Simulation summary

CsCuPuS3 in Cmcm
functional: r2SCAN+rVV10
nearest neighbours (Cu–S): 2.29 Å
nearest neighbours (Pu–S): 2.69 Å
nearest neighbours (Cs–S): 3.48 Å

La6ZnN2 in No. 139
functional: r2SCAN+rVV10
plasma frequency: 3.49 eV
rms Fermi velocity: 3.69 ×10⁵ m/s
resistivity times mean free path: 16.2 ×10⁻¹⁶ Ω m²
lowest plasma frequency: 3.00 eV
highest plasma frequency: 3.70 eV
resistivity times mean free path along best axis: 14.2 ×10⁻¹⁶ Ω m²

SbPO4 in No. 62
functional: r2SCAN+rVV10
energy above hull: 6 meV/atom
cohesive energy: 5.02 eV/atom
density: 4.48 g/cm³
formation energy with spin-orbit coupling: -2.055 eV/atom
lab value: SbPO4 (P21/m): density 4.45 g/cm³ (X-ray density)

YbZr2H7 in No. 107
functional: r2SCAN
calculated band gap with spin-orbit coupling: 0.00 eV

MgWRu2 in P4/mmm
functional: r2SCAN
elastic constant (C11): 358 GPa
elastic constant (C12): 160 GPa
elastic constant (C13): 109 GPa
elastic constant (C33): 269 GPa
elastic constant (C44): 107 GPa
elastic constant (C66): 129 GPa

Sc2Mn4Co3C3 in No. 15
functional: r2SCAN
nearest neighbours (Mn–C): 1.94 Å
nearest neighbours (Sc–C): 2.25 Å
nearest neighbours (Co–Co): 2.53 Å

ScNi2Al5 in No. 139
functional: r2SCAN
interband ε2 (0.5 eV): 68
interband ε2 (0.75 eV): 31
interband ε2 (1 eV): 21
interband ε2 (1.25 eV): 20
interband ε2 (1.5 eV): 20
interband ε2 (2 eV): 19

Hf2CuAg3 in P4mm
functional: r2SCAN
net moment: 0.11 μB per atom